DFT results

With r2SCAN, we obtain for Ag2Cu in I4/mmm, No. 139 an interband contribution to ε_2 at 3 eV of 4.4 and an interband contribution to ε_2 at 5 eV of 4.1. Calculations on SnRh6Sb in Fm-3m, No. 225 with r2SCAN yield an interband contribution to ε_2 at 3 eV of 19 and an interband contribution to ε_2 at 5 eV of 7.4. Calculations on Rh5HfAs in P4/mmm, No. 123 with r2SCAN yield an interband contribution to ε_2 at 3 eV of 15 and an interband contribution to ε_2 at 5 eV of 12. Calculations on SnNi6Sb in Pmm2, No. 25 with r2SCAN yield an interband contribution to ε_2 at 0.5 eV of 54, an interband contribution to ε_2 at 0.75 eV of 37, an interband contribution to ε_2 at 1 eV of 29, an interband contribution to ε_2 at 1.25 eV of 26, an interband contribution to ε_2 at 1.5 eV of 22 and an interband contribution to ε_2 at 2 eV of 14. With r2SCAN+rVV10, we obtain for Bi3GaIn4 in C2/m, No. 12 an interband contribution to ε_2 at 0.5 eV of 166, an interband contribution to ε_2 at 0.75 eV of 113, an interband contribution to ε_2 at 1 eV of 79, an interband contribution to ε_2 at 1.25 eV of 54, an interband contribution to ε_2 at 1.5 eV of 39 and an interband contribution to ε_2 at 2 eV of 24. With r2SCAN, we obtain for AgCuNi2N in P4/mmm, No. 123 an interband contribution to ε_2 at 3 eV of 7.9 and an interband contribution to ε_2 at 5 eV of 7.5. With r2SCAN, we obtain for Pd6Ba2SiB in R-3m, No. 166 an interband contribution to ε_2 at 3 eV of 10 and an interband contribution to ε_2 at 5 eV of 5.9. Calculations on InIr2B2 in Fddd, No. 70 with r2SCAN yield an interband contribution to ε_2 at 0.5 eV of 11, an interband contribution to ε_2 at 0.75 eV of 17, an interband contribution to ε_2 at 1 eV of 16, an interband contribution to ε_2 at 1.25 eV of 12, an interband contribution to ε_2 at 1.5 eV of 9.3 and an interband contribution to ε_2 at 2 eV of 13. Calculations on Zn3Cu12Si in P4/mmm, No. 123 with r2SCAN yield an interband contribution to ε_2 at 3 eV of 8.4 and an interband contribution to ε_2 at 5 eV of 6.5. Calculations on SnSr2N in Cmcm, No. 63 with r2SCAN+rVV10 yield an interband contribution to ε_2 at 0.5 eV of 5.4, an interband contribution to ε_2 at 0.75 eV of 11, an interband contribution to ε_2 at 1 eV of 8.0, an interband contribution to ε_2 at 1.25 eV of 5.4, an interband contribution to ε_2 at 1.5 eV of 6.9 and an interband contribution to ε_2 at 2 eV of 8.1. Calculations on Os in P6_3/mmc, No. 194 with r2SCAN yield an interband contribution to ε_2 at 3 eV of 55 and an interband contribution to ε_2 at 5 eV of 17. With r2SCAN, we obtain for Ag2Na in Fd-3m, No. 227 an interband contribution to ε_2 at 0.5 eV of 15, an interband contribution to ε_2 at 0.75 eV of 32, an interband contribution to ε_2 at 1 eV of 50, an interband contribution to ε_2 at 1.25 eV of 26, an interband contribution to ε_2 at 1.5 eV of 11 and an interband contribution to ε_2 at 2 eV of 5.9.